BaSrBi4O12 (C2/m), -0.8% biaxial strain in the (001) plane | DSH | theoretical direct gap E<sub>g</sub>,dir: 3.831 eV
Au3PSSe3 (Cm) | TASK | theoretical direct gap E<sub>g</sub>,dir: 0.516 eV
MgZn<sub>5</sub>Se<sub>2</sub>Te<sub>4</sub> (P3m1), on the lattice of MgCd5Se2Te4 | HSEsol | theoretical direct gap E<sub>g</sub>,dir: 1.167 eV
YBO<sub>2</sub>Se (Cmc2<sub>1</sub>), +1.2% uniaxial strain along [010] | HSE06 | theoretical direct gap E<sub>g</sub>,dir: 3.882 eV | strain energy E<sub>s</sub>: 0.430 meV per atom | uniaxial stress (tension positive): 0.746 GPa
In<sub>4</sub>AlP<sub>4</sub>Sb (Imm2), at 1 GPa | HSE06 | theoretical direct gap E<sub>g</sub>,dir: 1.103 eV | optical transition energy (median): 4.697 eV
Zn<sub>3</sub>Ga<sub>2</sub>Se<sub>6</sub> (zinc gallium selenide) (R3) | GLLB-SC | theoretical direct gap E<sub>g</sub>,dir: 2.304 eV
AlO (Imm2) | TASK | theoretical direct gap E<sub>g</sub>,dir: 3.005 eV
AlGaS2Se (Cmc21), +1.6% biaxial strain in the (010) plane | GLLB-SC | theoretical direct gap E<sub>g</sub>,dir: 3.869 eV
CsRbI<sub>2</sub>O<sub>6</sub> (Pm), on the lattice of CsKI2O6 | DD-RSH-CAM | theoretical direct gap E<sub>g</sub>,dir: 5.687 eV | optical transition energy (median): 11.54 eV
AlAsO<sub>4</sub> (C222<sub>1</sub>) | HSE06 | theoretical direct gap E<sub>g</sub>,dir: 6.197 eV | harmonic average of the effective mass of holes over crystal directions: 2.549 m_0
C<sub>14</sub>H<sub>10</sub>Ga<sub>2</sub>Cl<sub>4</sub>O<sub>4</sub> (P-1) | DD-RSH-CAM+SOC | theoretical direct gap E<sub>g</sub>,dir: 5.779 eV
chalcopyrite CuAlSe<sub>2</sub>, -1.5% biaxial strain in the (100) plane | optB86b-vdW+U | theoretical direct gap E<sub>g</sub>,dir: 1.484 eV [experiment: unstrained CuAlSe2 (chalcopyrite, I-42d): band gap 2.67 eV]
MgPb<sub>4</sub>SSe<sub>4</sub> (I4/m), -1% biaxial strain in the (001) plane | HSE06 (remark: doubtful: the k-points may have missed a band edge, or a crossing of bands) | theoretical direct gap E<sub>g</sub>,dir: 1.452 eV
CsRbK4I6 (C2/m) | HSE12 | theoretical direct gap E<sub>g</sub>,dir: 5.119 eV
CsMg2Zn2As3 (Pmmm) | B3LYP | theoretical direct gap E<sub>g</sub>,dir: 1.753 eV
CO2 (Pa-3), at 1.5 GPa | LDA | theoretical direct gap E<sub>g</sub>,dir: 7.280 eV